{"compound": "Na2SbAsSe4", "space_group": "P1", "method": "DFT-HSE06", "calculated band gap [eV]": 1.5}